Computed values

1. Al9Ca5 [R-3m, no. 166]: DFT (r2SCAN) worst-axis resistivity scaling figure of merit ρ0 × λ 55.5 ×10⁻¹⁶ Ω m²
2. B5F3O7Sn [Cmc2_1, no. 36]: DFT (r2SCAN) stiffness coefficient c44 9.5 GPa, stiffness coefficient c55 83.5 GPa, stiffness coefficient c66 7.7 GPa
3. Zn(NO3)2·2H2O [P2_1/c, no. 14]: r2SCAN+rVV10 shifted to the HSE06 gap RI (long-wavelength limit) 1.64, electronic dielectric constant 2.68, n(589 nm) 1.66, long-wavelength birefringence 0.212, birefringence at 589 nm 0.225, Abbe number 45
4. AlMgPd2 [P4/mmm, no. 123]: DFT (r2SCAN) density of states at the Fermi energy 0.37 per eV per atom
5. Br6Cs3NaRb2 [C2/m, no. 12]: r2SCAN with spin–orbit coupling valence-band spin-splitting energy 0.00 meV, spin-splitting coefficient αVB 0.00 eV Å, spin-splitting energy ΔE (CB) 0.00 meV, spin-splitting coefficient α for conduction electrons 0.00 eV Å
6. Bi2Zr [Pnnm, no. 58]: r2SCAN+rVV10 formation energy per atom -0.4 eV/atom
7. C2Hf4InSi [P-6m2, no. 187]: DFT (r2SCAN) principal component of the electric field gradient at the carbon site 0.22 ×10²¹ V/m², η of the EFG at C 0.00
8. MnAu2Zn3 [Cmmm]: DFT (r2SCAN) Drude plasma energy ħΩ_p 4.33 eV, r.m.s. Fermi speed 6.19 ×10⁵ m/s, ρλ 17.4 ×10⁻¹⁶ Ω m², minimum plasma energy ħω_p 3.93 eV, ωp,max 4.92 eV, ρ0λ along the best axis 14.8 ×10⁻¹⁶ Ω m²